[DFT-r2SCAN] CsCaAt3 (P63/mmc): lattice constant a = 8.716 Å, lattice constant c = 7.704 Å, density = 5.260 g/cm³, mean distance to the nearest neighbour = 3.446 Å
[PET-OMat-S (machine-learned potential)] tetragonal Hf3Si2 (hafnium silicide) (P4/mbm, tetragonal), +0.5% biaxial strain in the (001) plane: energy relative to the unstrained cell = 0.801 meV/atom, mean in-plane stress, positive in tension = 1.402 GPa
[r2SCAN+rVV10] monoclinic Al1 Si1 Te3 (C2/m, monoclinic): energy of formation = -0.33 eV per atom
[BLYP] orthorhombic LaZr2CoIr intermetallic (Cmcm, orthorhombic) (remark: doubtful: it includes the strain energy of another functional's geometry): energy of formation = -0.63 eV per atom
[rMS-RPBEl] tetragonal Ti2Ag4Ni2B (titanium silver nickel boride) (I4/mmm, tetragonal): density of states within about 0.2 eV of the Fermi level = 0.775 states/eV per atom, spin polarisation near the Fermi level = 46.14 %, largest spin moment on one atom = 1.301 μB
[DFT-HSE06] monoclinic Ga2 Na2 O1 Se3 (C2, monoclinic), +1% uniaxial strain along [010], other dimensions held: calculated band gap = 2.71 eV
[mBEEF] cubic Mn4Rh4Bi3Sb (manganese rhodium bismuth antimonide) (P-43m, cubic): density of states within about 0.4 eV of the Fermi level = 0.661 states/eV per atom, spin polarisation near the Fermi level = -2.98 %, largest spin moment on one atom = 4.159 μB
[DFT (LDA)] orthorhombic ScGa2N3 (scandium gallium nitride) (Imm2, orthorhombic) (remark: doubtful: it includes the strain energy of another functional's geometry): energy of formation = -1.05 eV per atom
[DD-r2SCANH+SOC] orthorhombic H2 O1 Te1 (Pca21, orthorhombic): calculated band gap = 2.33 eV
[PBEsol+DMFT] Heusler Fe2MnGa (remark: not the ground state): calculated band gap = 0.00 eV
[LDA+U] monoclinic Hg1 Mn1 O2 Se2 Sr2 (Cm, monoclinic): largest spin moment on one atom = 4.392 μB
[PBEsol+DMFT] tetragonal Co4 Mo1 Si6 W1 (I4/mmm, tetragonal): largest lasting moment of a d shell in the paramagnet = 0.178 μB, largest instantaneous moment of a d shell = 1.731 μB, mass enhancement of the quasiparticles = 1.165